formula  symmetry  case  theory  remark  result
reaction Al(CH3CH(CH2)CH3)2* + ZrCpCl3* → Al(CH3CH(CH2)CH3)2Cl* + ZrCpCl2* on Al-terminated D023-ZrAl3(110)  -  -  r2SCAN+rVV10//rev-vdW-DF2  the same calculation in rev-vdW-DF2 missed its lab check; only an estimate, as no saddle converged  ETS − EIS, with the reactants adsorbed separately as the initial state 0.33 eV
TiTaN2  I41/amd  Ge migration by the vacancy mechanism, an ordered alloy, on N's site, paired with a vacancy of N  RPBE on r2SCAN geometries  the same calculation in r2SCAN missed its lab check  Ea for diffusion at constant cv 2.07 eV
C_2O≡Si• near the interface of SiO2 on 3C-SiC(001)  -  0.8 Å into the 3C-SiC from interface 1, total charge 0, reaction: Si• + H2 → Si-H + H  r2SCAN + harmonic transition-state theory  one path at one site in one model; the reactants have a lower arrangement; only H's modes are counted; no tunnelling; the same calculation in HSE06 missed its lab check  hydrogen/deuterium rate ratio of the forward reaction at 125 °C 4.3; hydrogen/deuterium rate ratio of the forward reaction at 400 °C 2.7
amorphous indium gallium zinc oxide with an atomic ratio of In:Ga:Zn = 4:1:1  -  O atom (bonded to 3 In and 1 Ga; 2.93 Å from the defect) at an O vacancy (charge +2; the missing O was bonded to 2 In and 1 Ga; nearest metals In at 2.3 Å, Ga at 2.6 Å, In at 2.8 Å, Zn at 3.0 Å and In at 3.8 Å)  r²SCAN  such values missed their lab check; a learned potential made the glass  C_Q(¹⁷O) 4.21 MHz; electric-field-gradient (EFG) asymmetry η 0.65
Si2H6* → SiH3SiH2* + H* step on Ni-terminated δ-Ni2Si(100), indexed with b < a < c, at an Cl precoverage of 5.7 nm⁻²  -  1.05 nm² cell  optB88-vdW//rev-vdW-DF2  the same calculation in rev-vdW-DF2 missed its lab check on clean surfaces' barriers; the layer rearranges into a higher form than its reference, and a lower one may exist; it may split as it lands; the barrier may be too high, as the path starts above the reactants' lowest state; the saddle has no imaginary mode on a rigid slab  energy barrier for the surface reaction from the adsorbed initial state 0.66 eV
O_i near the a-Al2O3/a-InGa3Zn2O8 interface  -  5.8 Å into the amorphous InGa3Zn2O8 from interface 1, bonded to 1 O at charge +2, bonded to 1 Ga + 2 In + 1 Zn at charge -2  HSE06  one site in one model; the defect moves or rebonds away from this site; this method missed its lab check  trap energy ET − EV for the +1/0 transition, with respect to the a-InGa3Zn2O8 valence band 1.14 eV; (+1/0) charge transition level below the CBM of amorphous InGa3Zn2O8 1.72 eV; trap energy ET − EV for the +1/0 transition, with respect to the a-Al2O3 valence band 0.73 eV; (+1/0) charge transition level below the CBM of amorphous Al2O3 4.71 eV
4H-SiC(0001), with one OH on each top Si atom  -  recoil ejection of Si(OH) from the surface, kick along the outward normal to the group Si(OH) as a whole, which has 3 Si-C bonds to the surface and whose Si lies 2.06 Å below the highest atom, 0.98 nm² cell at 0 K  r2SCAN molecular dynamics  not checked against measurements; may be off, as the trajectory didn't conserve energy well; the threshold for a recoil of one of its atoms alone could be quite different  threshold recoil energy Eth 13.4 eV; Eth(recoil)/E_removal(frozen atoms) 1.32
hydroxylated α-Al2O3(0001), with 15.3 bridging OH per nm²  -  reaction O-H* + AlHMe2 → O-AlMe2* + H2 (first ligand exchange), 1.37 nm² cell  RPBE//r2SCAN+rVV10  not checked against measurements  pre-reaction adsorption energy (negative = energetically favorable) -0.73 eV; final-state energy with the by-product desorbed, referenced to the isolated reactants (best site found) -1.43 eV
interstitial H near the interface of Al2O3 on Ge(001)  -  0.2 Å into the Ge from interface 1, the upper (001) face of Ge against Al2O3, bonded to 1 O at charge +1, bonded to 1 Ge at charge -1  r²SCAN  one site in one model; shallow levels aren't counted; its depth differs with its charge  q for all EF within the Ge band gap 1 e
the reaction CH3CH2CH3* → CH3CHCH3* + H* on Al/Cu-terminated η2-CuAl(001) (axes b < c < a)  -  -  harmonic transition-state theory on rev-vdW-DF2  this method missed its lab check on barriers  log10 of the rate constant of the forward reaction in s⁻¹ at 200 °C -0.4; log10 of the rate constant of the forward reaction in s⁻¹ at 300 °C 1.7; log10 of the rate constant of the forward reaction in s⁻¹ at 400 °C 3.2; log10 of the reverse reaction rate per site in s⁻¹ at unit coverages and 300 °C 1.5; log10 of the fraction of gas-phase collisions with the surface that lead to reaction at 300 °C -10.7
HI(ads) → H(ads) + I(ads) on Mo(110) at 6.2 nm⁻² Br precoverage  -  1.12 nm² cell  harmonic transition-state theory on rev-vdW-DF2  this method missed its lab check on clean surfaces' barriers; the saddle is mainly another motion than the bond's breaking  log10 of the rate constant of the forward reaction in s⁻¹ at 200 °C 11.9; log10 of the rate constant of the forward reaction in s⁻¹ at 300 °C 12.2; log10 of the rate constant of the forward reaction in s⁻¹ at 400 °C 12.4; log10 of the reverse reaction rate per site in s⁻¹ at unit coverages and 300 °C -6.2
a-InGaZnO4 surface at a coverage of 6.9 OH/nm²  -  band of the symmetric C-H stretch of CH3 bonded to C (2 modes per cell) at the reacting site after the step O-AlMe(OiPr)* + H2O → O-Al(OH)(OiPr)* + CH4 (earlier: AlMe2(OiPr) monomer binds at O-H and loses Me as CH4), 1.2 nm² cell  rev-vdW-DF2  such values missed their lab check in r2SCAN+rVV10; one small patch, and a learned potential made the glass; the product may have lower forms  mean harmonic wavenumber weighted by IR intensity 2928 cm^-1